Computed values

We ran DFT-r2SCAN on F at the position of one O atom in amorphous Al2O3 between Ru(0001) electrodes (distance to the outermost electrode plane 4.3 Å, interface 1, in am-Al2O3, coordination 3 Al, sheet density 10.5×10¹³ cm⁻²) (remark: one site in one model; another form of the defect shifts it differently; only its sign was checked against measurements) and found that its shift of the electron barrier (positive if the effective work function rises) is -1.08 eV.

When H in place of O in the a-HfO2 stack between TiN(001) electrodes (site coordinated to 2 Hf and 1 Ti, 1.8 Å from the electrode's surface plane at interface 1, 8.6×10¹³ cm⁻²) is calculated with DFT-PBEsol (remark: one site in one model; only its sign was checked against measurements), the shift of the electron barrier (positive if the effective work function rises) is -0.08 eV.

We ran DFT-PBEsol on a Ti vacancy in a stack of amorphous ZrO2 between TiN(001) electrodes with 5.2 more O per nm² (outermost electrode layer at interface 1, site coordinated by 5 N + 1 O, 8.6×10¹³ cm⁻²) (remark: one site in one model; includes another atom's leaving its site; includes a wider rearrangement of the stack; another form of the defect shifts it differently; only its sign was checked against measurements) and found that its shift of the electron barrier (positive if the effective work function rises) is 0.02 eV.

When substitutional H_O in the a-Ta2O5-based stack between TiN(001) electrodes, O excess 5.2 nm⁻² (site coordinated to 1 Ta and 1 Ti, 2.3 Å from the electrode's surface plane at interface 1, 8.6×10¹³ cm⁻²) is calculated with DFT-HSE06 (remark: one site in one model; the defect moves or rebonds away from this site; includes a wider rearrangement of the stack; only its sign was checked against measurements), the shift of the electron barrier (positive if the effective work function rises) is -0.18 eV.

When the Cl_N substitution in amorphous HfO2 and amorphous SiO2 stacked between TiN(001) electrodes with 1.7 more O atoms per nm² (in the electrode's outer plane at interface 1 (with the amorphous HfO2), at a site bonded to 5 Ti, 8.6×10¹³ per cm²) is calculated with DFT-HSE06 (remark: one site in one model; only its sign was checked against measurements), the shift of the electron barrier (positive if the effective work function rises) is -0.11 eV.